crystal, space group, system, theory, remark, ⁹¹Zr principal hyperfine coupling constant of smallest magnitude [MHz], A(⁹¹Zr) principal value (middle in magnitude) [MHz], zirconium-91 principal hyperfine coupling (largest in magnitude) [MHz]
monoclinic ZrO2, P21/c, "Cl on O's site next to Sc on Zr's site, charge -1, spin 1/2, on the O site with 3 Zr at a mean 2.09 Å, about C1 symmetry, nucleus: Zr with 6 O at 2.11 to 2.28 Å and 1 Cl at 2.44 Å, with the most spin", HSE, "hardly checked against measurements for such a metal; much of the isotropic part may be the PAW potential's error; the isotropic part is numerically unsure by about 3 MHz; the orbital term is left out, and may be large; the isotropic part lacks core polarization", 38.2, 61.3, 79.7
hafnium zirconium oxide (HfZrO4), Pc, "F–C defect pair (F_O–C_O), polar orthorhombic phase, Hf and Zr in alternate (001) planes, charge -2, spin 1/2, on the O site with 1 Hf and 2 Zr at a mean 2.11 Å and the O site with 2 Hf and 2 Zr at a mean 2.19 Å, about C1 symmetry, nucleus: Zr with 7 O at 2.08 to 2.22 Å, 3.31 Å from the atom with the most spin", HSE, "hardly checked against measurements for such a metal; much of the isotropic part may be the PAW potential's error; the isotropic part is numerically unsure by about 3 MHz; the orbital term is left out, and may be large; the isotropic part lacks core polarization", 13.6, 23.5, 27.7